We ran MACE-MPA-0 (machine-learned potential) on rhombohedral TiCeS2(11-20) (space group R-3m, rhombohedral) (7.5 Å film) and found that its E_surf is 0.78 J m-2. When the (11-20) surface of wurtzite MgTe (space group P63mc) (9.2 Å film) is calculated with LDA (remark: doubtful: it includes the strain energy of another functional's geometry), the E_surf is 0.42 J m-2. We ran AM05 on rutile tungsten(IV) oxide(100) (12.5 Å film) and found that its E_surf is 1.65 J m-2. When tetragonal Ga2PtFe(110) (space group P4/mmm, tetragonal) (8.4 Å film) is calculated with SevenNet-0 (machine-learned potential), the E_surf is 0.88 J m-2. When hexagonal close-packed yttrium(11-20) (9.0 Å film) is calculated with PET-OMat-S (machine-learned potential), the E_surf is 0.92 J m-2. When tetragonal Ga2In2K(100) (space group I4/mmm, tetragonal) (9.2 Å film) is calculated with PBE (remark: doubtful: it includes the strain energy of another functional's geometry), the E_surf is 0.39 J m-2. When cubic TaSTe(001) (space group F-43m, cubic) (5.3 Å film) is calculated with PBE, the E_surf is 0.32 J m-2. When rhombohedral germanium monotelluride(11-20) (8.4 Å film) is calculated with PBEsol (remark: doubtful: it includes the strain energy of another functional's geometry), the E_surf is 0.35 J m-2. When the (0001) surface of hcp Cu (space group P63/mmc) (4.1 Å film) is calculated with PBEsol, the E_surf is 1.57 J m-2. Experiment gives Cu (Fm-3m) a mean surface energy of 1.7 J/m² (approximate, solid-vapour). We ran r2SCAN on wurtzite aluminium phosphide(10-10) (space group P63mc, hexagonal) (16.7 Å film) and found that its E_surf is 0.93 J m-2. We ran PBEsol on monoclinic TiHf(100) (space group C2, monoclinic) (14.4 Å film) and found that its E_surf is 2.20 J m-2. When the (100) face of tetragonal bismuth oxysulphide (Bi2O2S) (space group I4/mmm, tetragonal) (5.7 Å film) is calculated with SCAN (remark: doubtful: it includes the strain energy of another functional's geometry), the E_surf is 0.93 J m-2. When tetragonal AgInTe2(100) (space group P-421m, tetragonal) (11.0 Å film) is calculated with PBEsol (remark: doubtful: it includes the strain energy of another functional's geometry), the E_surf is 0.32 J m-2. When the (100) surface of WMo (space group C2/m) (13.3 Å film) is calculated with r2SCAN, the E_surf is 3.26 J m-2. We ran PET-OMAD-S (machine-learned potential) on the (11-20) surface of PbCdSeTe (space group R3m) (8.5 Å film) and found that its E_surf is 0.29 J m-2. We ran MACE-MPA-0+D3(BJ) (machine-learned potential) on half-Heusler NiTiSi(110) (9.9 Å film) and found that its E_surf is 2.69 J m-2. When monoclinic Al5Cu3Ni2(010) (space group Cm, monoclinic) (8.0 Å film) is calculated with PBEsol, the E_surf is 1.73 J m-2. We ran rVV10 on the (010) face of monoclinic bismuth antimonide (BiSb) (space group P21/m, monoclinic) (11.2 Å film) (remark: doubtful: it includes the strain energy of another functional's geometry) and found that its E_surf is 0.56 J m-2. We ran PBE on trigonal Al2CaSi2(11-20) (space group P-3m1, trigonal) (4.2 Å film) and found that its E_surf is 0.85 J m-2. We ran PET-OMAD-S (machine-learned potential) on the (10-10) face of hexagonal tantalum mononitride (TaN) (space group P63/mmc, hexagonal) (10.1 Å film) and found that its E_surf is 1.96 J m-2. We ran rigid-ion Morse (force field) on the (100) face of monoclinic scandium(III) oxide (Sc2O3) (space group C2/m, monoclinic) (16.9 Å film) and found that its E_surf is 1.71 J m-2. When tetragonal Al5P3Sb2(100) (space group I-4m2, tetragonal) (8.1 Å film) is calculated with PBEsol, the E_surf is 0.74 J m-2. We ran r2SCAN on monoclinic Mo5W2(001) (space group C2/m, monoclinic) (15.5 Å film) (remark: doubtful: it includes the strain energy of another functional's geometry) and found that its E_surf is 3.53 J m-2. We ran PBE on the (110) face of cubic caesium chloride (CsCl) (space group Pm-3m, cubic) (14.0 Å film) (remark: doubtful: it includes the strain energy of another functional's geometry) and found that its E_surf is 0.10 J m-2. When the (11-20) surface of SiC (space group R-3m) (9.3 Å film) is calculated with non-SCC DFTB (tight binding), the E_surf is 2.34 J m-2. As measured, SiC (hexagonal, P63mc) has a mean surface energy of 3 J/m². When bcc tantalum metal(111) (4.7 Å film) is calculated with PBEsol, the E_surf is 3.02 J m-2. Experiment gives Ta (Im-3m) a mean surface energy of 2.5 J/m² (solid at melting point). When hexagonal Pb2CGe(10-10) (space group P63mc, hexagonal) (10.7 Å film) is calculated with PBE, the E_surf is 0.26 J m-2. We ran LDA on trigonal Al3In3P3Sb2As(10-10) (space group P31m, trigonal) (12.6 Å film) (remark: doubtful: it includes the strain energy of another functional's geometry) and found that its E_surf is 0.43 J m-2. We ran RPBE+D3 on the (010) surface of Sb2SeTe2 (space group Cm) (8.4 Å film) (remark: doubtful: it includes the strain energy of another functional's geometry) and found that its E_surf is 0.47 J m-2. When the (001) surface of ScInN2 (space group I41/amd) (9.1 Å film) is calculated with LAK (remark: doubtful: it includes the strain energy of another functional's geometry), the E_surf is 0.98 J m-2. We ran PBE on trigonal GaInSb2(11-20) (space group P3m1, trigonal) (6.7 Å film) (remark: doubtful: it includes the strain energy of another functional's geometry) and found that its E_surf is 0.35 J m-2. When rhombohedral CaGeSi(11-20) (space group R3m, rhombohedral) (9.8 Å film) is calculated with PET-OMat-S (machine-learned potential), the E_surf is 0.86 J m-2.